Computed values

indium gallium zinc oxide (P2/m), Tc substituting for Ga, ordered cation sublattice, most stable configuration taken separately for each charge state
functional: DD-r²SCAN
remark: the supercell may bias an open shell's anisotropy; not checked against measurements
lowest of the three principal elastic dipole components, charge +1, Fermi level pinned to the VBM (positive = lattice dilation): 3.8 eV
median eigenvalue of P_ij for q = +1 and E_F = E_v (positive = lattice expansion): 9.0 eV
maximum eigenvalue of the elastic dipole tensor P_ij for q = +1 and E_F = E_VBM (positive = expansive): 11.1 eV

the reaction WCp2* + O* → W(Cp)* + cyclo[CH(O)CHCHCHCH]* on W(110)
functional: RPBE//rev-vdW-DF2
remark: this method puts whole depositions too far uphill
ΔE of reaction with adsorbates at infinite separation: 1.22 eV

AlN (P63mc), N vacancy at the threading mixed (a+c) dislocation, Burgers vector 1/3⟨11-23⟩, line along [0001], glide plane (1-100), lowest core structure found, one defect per 10.0 Å of line
functional: HSE06 on r²SCAN geometries
remark: the same calculation in r2SCAN missed its lab check in Si; may not be converged with the cell's size
defect–dislocation interaction energy, attraction counted as positive, Fermi energy 1.35 eV above the valence band edge: 3.92 eV
defect–dislocation interaction energy, attraction counted as positive, Fermi energy 4.15 eV above the valence band edge: 4.32 eV

dipalladium silicide(101̄1) slab (P6̄2m), outer planes as cut: Si/PdSi/Si/Pd at depths of 0.0/0.5/1.0/1.2 Å
functional: rev-vdW-DF2
remark: not checked against measurements
surface energy σ (at mid-range chemical potentials): 1.66 J/m²
surface energy σ (Si-poor limit): 1.95 J/m²
surface energy σ (Si-rich limit): 1.36 J/m²

SiGe (F-43m), recoiling Ge atom, bonded to 4 Si, 144-atom cell at 0 K, kicked about 3° off [110], 33° from pointing at a bonded neighbour, on a line that passes 0.2 Å from the Ge atom 3.9 Å ahead
functional: r²SCAN molecular dynamics
maximum kinetic energy of any atom other than the PKA at a recoil energy of 6.91 eV: 1.7 eV
maximum kinetic energy of any atom other than the PKA at a recoil energy of 8.29 eV: 2.1 eV
maximum kinetic energy of any atom other than the PKA at a recoil energy of 9.95 eV: 2.6 eV
maximum kinetic energy of any atom other than the PKA at a recoil energy of 11.9 eV: 2.9 eV
maximum kinetic energy of any atom other than the PKA at a recoil energy of 14.3 eV: 3.5 eV
maximum kinetic energy of any atom other than the PKA at a recoil energy of 17.2 eV: 4.1 eV

ruthenium tribromide (P6₃/mcm)
functional: rev-vdW-DF2
remark: not checked against measurements; has imaginary modes; open d shells are described poorly without a U
formation energy per atom (from solid Ru and Br₂ gas): -0.53 eV per atom

gaseous i-C3F7OCH3, name: heptafluoroisopropyl methyl ether
functional: ωB97M-V//ωB97X-D3(BJ)
O 2p character of the excess-electron orbital in the fragmented anion: 74 %
C 2p character of the excess-electron orbital in the fragmented anion: 9 %
F 2p character of the excess-electron orbital in the fragmented anion: 7 %
C 2s character of the excess-electron orbital in the fragmented anion: 6 %
RMS orbital radius r_rms of the additional electron in the fragmented negative ion: 1.4 angstrom

Al-substituted Ga₀.₇₅Sc₀.₂₅N in the layered hexagonal phase, kept flat, with Al at 8.33% cation-site occupancy, stress-free, Ga₃₂Sc₁₂Al₄N₄₈ SQS supercell, one configuration
functional: r2SCAN
remark: not checked against measurements
energy relative to the wurtzite phase: 264.7 meV per formula unit

gas-phase dissociative ionization e⁻ + SiCl3(NEtMe) → SiCl2(NEtMe)⁺ + Cl + 2 e⁻
functional: r²SCAN-D4//ωB97X-D3(BJ)
remark: not checked against measurements
thermochemical threshold E_th(0 K): 11.27 eV

one N atom replacing one O atom in amorphous In-Zn oxide (In:Zn atomic ratio 5:1), O site originally coordinated by two Zn at 1.87 and 1.91 Å and one In at 2.03 Å
functional: r2SCAN
remark: a learned potential made the glass; not checked against measurements, and a related check on crystals missed; one site in one model; in a larger cell the conduction band may take its electrons
reaction energy E_r for occupying the vacant O site from ½N₂ (charge state going from 0 to -1, electron chemical potential at the CBM, negative if downhill): 1.78 eV
reaction energy E_r for occupying the vacant O site from ½N₂ (charge state going from +2 to -1, electron chemical potential at the CBM, negative if downhill): 2.43 eV

zinc-blende aluminium arsenide (F4̄3m), H interstitial defect, charge -1, C2v symmetry, local vibrational mode: the 3rd highest of 4, a bend or wag of H across its bonds to Al and Al
functional: PBEsol at r²SCAN's lattice
remark: the cell may be too small
vibrational wavenumber in the harmonic approximation using a cell with 64 sites and a single k point: 747 cm-1

CHCC* → CH* + C2* on Al-terminated Al₃Ti(110)
functional: rev-vdW-DF2
C–C distance at the transition state (breaking bond): 1.90 angstrom
abs(ν_imag) at the TS, rigid slab: 269 cm-1
net charge on the adsorbate at the saddle point (Bader partitioning): -3.46 e
ZPE(TS) − ZPE(reactant state): -0.07 eV

gaseous triplet RuH(OSiH2OSiH2OH)(tmm)(CO)2, tmm: trimethylenemethane
functional: ωB97X-D3(BJ)
remark: a species has a lower, rearranged form; a species is a high-lying triplet, not what would really form
dipole moment: 3.89 D

the reaction SiFI2* → SiFI* + I* on Si-terminated IrSi(011) (axes b < a < c)
functional: rev-vdW-DF2
remark: not checked against measurements
ΔE of reaction with adsorbates at infinite separation: -0.67 eV

hydrogenated amorphous silicon carbonitride (SiCN:H) with 39% H (modelled as Si36N22C28H54), reaction Si-N + HBr → Si-Br + H-N of one molecule with one Si-N bond, at one 1.76 Å bond picked for a low transition state, with the attacked Si bonded to 1 H, 1 N and 2 C, and the leaving N to 3 Si at angles of 112° and 128° to the bond
functional: r²SCAN on r²SCAN+rVV10 geometries
remark: barely checked against measurements; the glass is a bond-switching model; probably about 0.2 eV too low, to judge by coupled cluster on molecules; the molecule is no longer intact at the start; a higher saddle may lie on the way
ΔE‡ relative to the molecule's lowest minimum beside the bond: 0.77 eV

RuAl (Pm-3m), dissolved W, rich limits set by the pure elements or spontaneous vacancies, ignoring other compounds
functional: r2SCAN
remark: this method missed its lab check; this route is in doubt
activation energy for Ru-vacancy-mediated diffusion at equilibrium under Ru-rich conditions, referenced to the most stable site: 6.11 eV
equilibrium activation energy Q for diffusion via Al vacancies in the Ru-rich limit, measured from its lowest-energy site: 7.15 eV
equilibrium activation energy Q for diffusion via Ru vacancies in the Al-rich limit, measured from its lowest-energy site: 2.13 eV
activation energy for Al-vacancy-mediated diffusion at equilibrium under Al-rich conditions, referenced to the most stable site: 8.85 eV